DFT results

- zinc oxide (ZnO), Ag–S defect pair (Ag_Zn–S_O), charge -1, atom: S with 3 Zn at 2.22 to 2.23 Å and 1 Ag at 2.45 Å, part of the defect: r2SCAN ΔSCF (remark: such values missed their lab check, which had only other elements) S 2p core-level binding energy shift relative to substitutional S on the O site in charge state 0 -0.69 eV, S 2p initial-state CLS vs. S_O (q = 0) -0.58 eV, final-state contribution to the S 2p core-level shift relative to S on the O site in charge state 0 -0.11 eV
- alpha-quartz SiO2 (P3221), Ga on Si's site next to S on O's site, charge +1, atom: S with 1 O at 1.65 Å, 1 Si at 2.25 Å and 1 Ga at 2.34 Å, part of the defect: HSE06 ΔSCF on r2SCAN geometries (remark: such values missed their lab check, which had only other elements) S 2p core-level binding energy shift relative to substitutional S on the O site in charge state 0 3.94 eV
- tungstenite (tungsten disulfide) (P6₃/mmc, #194), vacancy–vacancy defect pair (V_S–V_S), 2H polytype, at the measured lattice, charge 0, atom: S with 3 W at 2.39 to 2.44 Å, 3.0 Å from the defect: r2SCAN ΔSCF (remark: such values missed their lab check, which had only other elements) E_B(S 2p) − E_B(S 2p, perfect crystal) 0.07 eV, initial-state S 2p binding-energy shift with respect to the pristine crystal 0.11 eV, screening contribution to the S 2p binding-energy shift with respect to the pristine crystal -0.04 eV
- wurtzite AlN (P63mc), O on N's site next to S on N's site, charge 0, atom: S with 4 Al at 2.19 to 2.37 Å and 1 O at 2.71 Å, part of the defect: HSE06 ΔSCF on r2SCAN geometries (remark: such values missed their lab check, which had only other elements) S 2p core-level binding energy shift relative to substitutional S on the N site in charge state +1 -0.82 eV
- silicon (Si), S–Se defect pair (S_Si–Se_Si), charge 0, atom: S with 3 Si at 2.30 Å, part of the defect: HSE06 ΔSCF on r2SCAN geometries (remark: such values missed their lab check, which had only other elements; one k-point can split like atoms by about 0.3 eV; less sure, as charge may have moved towards the hole) S 2p core-level binding energy shift relative to substitutional S on the Si site in charge state 0 -0.55 eV
- SiO₂ (amorphous) on MoS₂ (monolayer), S atom (bonded to 1 O at 1.57 Å and 3 Mo at 2.36 to 2.38 Å; 1.6 Å from the defect's centre; 1.2 Å into the monolayer MoS2 from the interface) at an O dangling bond (backed by one Si) (charge +1; 0.3 Å into the amorphous SiO2 from the interface) in a stack: HSE06 ΔSCF on HSE06+D3(BJ) geometries (remark: atoms' shifts narrowly missed their lab check; one small model of the interface; atoms move off their sites) S 2p core-level shift relative to the same atom in the defect-free structure 3.33 eV
- gallium nitride (GaN), S–H defect pair (S_N–Hᵢ), charge 0, atom: S with 4 Ga at 2.24 to 2.35 Å, part of the defect: PBEsol ΔSCF on r2SCAN geometries (remark: such values missed their lab check, which had only other elements) S 2p core-level binding energy shift relative to substitutional S on the N site in charge state +1 -0.55 eV
- zinc-blende SiGe, S replacing Si (S_Si), an ordered alloy, charge +2, atom: S with 4 Ge at 2.50 to 2.52 Å, part of the defect: r2SCAN ΔSCF (remark: such values missed their lab check, which had only other elements; one k-point can split like atoms by about 0.3 eV; less sure, as charge may have moved towards the hole) S 2p core-level binding energy shift relative to substitutional S on the Si site in charge state 0 1.28 eV, final-state contribution to the S 2p core-level shift relative to S on the Si site in charge state 0 0.01 eV
- monoclinic hafnium oxide (P2₁/c, #14), F–S defect pair (F_O–S_O), charge +1, on the O site with 3 Hf at 2.04 to 2.14 Å, atom: S with 5 Hf at 2.38 to 3.20 Å, 1 F at 2.65 Å and 7 O at 2.72 to 3.02 Å, part of the defect: r2SCAN ΔSCF (remark: such values missed their lab check, which had only other elements) S 2p core-level binding energy shift relative to substitutional S on the O site in charge state 0 0.34 eV, S 2p initial-state CLS vs. S_O (q = 0) 0.34 eV, final-state contribution to the S 2p core-level shift relative to S on the O site in charge state 0 0.00 eV
- molybdenite (molybdenum disulfide) (P6₃/mmc, #194), C–C defect pair (C_S–C_S), 2H polytype, at the measured lattice, charge 0, atom: S with 3 Mo at 2.40 to 2.41 Å, 3.2 Å from the defect: PBEsol ΔSCF on r2SCAN geometries (remark: such values missed their lab check, which had only other elements) E_B(S 2p) − E_B(S 2p, perfect crystal) -0.21 eV
- diamond (carbon), S–H defect pair (S_C–Hᵢ), charge +1, atom: S with 1 H at 1.28 Å and 4 C at 1.71 to 1.80 Å, part of the defect: r2SCAN ΔSCF (remark: such values missed their lab check, which had only other elements) S 2p core-level binding energy shift relative to substitutional S on the C site in charge state +2 -2.50 eV, S 2p initial-state CLS vs. S_C (q = +2) -2.58 eV, final-state contribution to the S 2p core-level shift relative to S on the C site in charge state +2 0.08 eV
- germanium (Ge), N–S defect pair (N_Ge–S_Ge), at the measured lattice, charge +1, atom: S with 3 Ge at 2.40 Å, part of the defect: PBEsol ΔSCF on r2SCAN geometries (remark: such values missed their lab check, which had only other elements; one k-point can split like atoms by about 0.3 eV; less sure, as charge may have moved towards the hole) S 2p core-level binding energy shift relative to substitutional S on the Ge site in charge state 0 0.36 eV
- Al₂O₃ (amorphous) on MoS₂ (monolayer), S atom (bonded to 1 O at 1.53 Å and 3 Mo at 2.37 to 2.39 Å; 1.5 Å from the defect's centre; 1.3 Å into the monolayer MoS2 from the interface) at an O dangling bond (backed by one Al) (charge +1; 0.2 Å into the amorphous Al2O3 from the interface) in a stack: HSE06 ΔSCF on HSE06+D3(BJ) geometries (remark: atoms' shifts narrowly missed their lab check; one small model of the interface; atoms move off their sites) S 2p core-level shift relative to the same atom in the defect-free structure 2.88 eV